Calculated properties

When the (110) surface of Cu4As [I4/m] (8.2 Å film) is calculated with DFT-PBEsol, the surface energy is 0.37 J/m².

We ran DFT-HSE06 on the (10-10) surface of BaPt2In [P63/mmc] (12.0 Å film) (remark: doubtful: it includes the strain energy of another functional's geometry) and found that its surface energy is 1.16 J/m².

When a (100)-oriented SiZr2 surface [I4/mmm] (slab thickness = 7.7 Å) is calculated with r2SCAN+rVV10, the surface energy is 2.15 J/m².

When a (100)-oriented In2LaMgZn surface [I-4m2] (slab thickness = 9.0 Å) is calculated with HISS (remark: doubtful: it includes the strain energy of another functional's geometry), the surface energy is 1.05 J/m².

We ran PET-OMat-S (machine-learned potential) on a (010)-oriented Ge2Si2Ti5W surface [Cmmm] (slab thickness = 4.4 Å) and found that its surface energy is 1.17 J/m².

When the (010) surface of CrZrTaC3 [Imm2] (8.9 Å film) is calculated with r2SCAN+rVV10, the surface energy is 1.87 J/m².

When the (100) surface of Ca2CuF8 [C2/m] (4.4 Å film) is calculated with DFT-r2SCAN, the surface energy is 0.65 J/m².

We ran MS1 on a (0001)-oriented AgPt8 surface [P-31m] (slab thickness = 13.6 Å) (remark: doubtful: it includes the strain energy of another functional's geometry) and found that its surface energy is 1.70 J/m².

When the (10-10) surface of Pd2NiAu [R-3m] (4.8 Å film) is calculated with PBEsol+SOC (remark: doubtful: it includes the strain energy of another functional's geometry), the surface energy is 1.69 J/m².

We ran DFT-PBEsol on a (11-20)-oriented C2GeNb4Sb surface [P-6m2] (slab thickness = 6.5 Å) and found that its surface energy is 2.29 J/m².

We ran PET-OMat-S (machine-learned potential) on a (110)-oriented Ag5Mg4Zn surface [P4/mmm] (slab thickness = 9.2 Å) and found that its surface energy is 0.78 J/m².

We ran DFT-HSE06 on a (11-20)-oriented GaHf4InN2 surface [P-6m2] (slab thickness = 4.8 Å) (remark: doubtful: it includes the strain energy of another functional's geometry) and found that its surface energy is 1.90 J/m².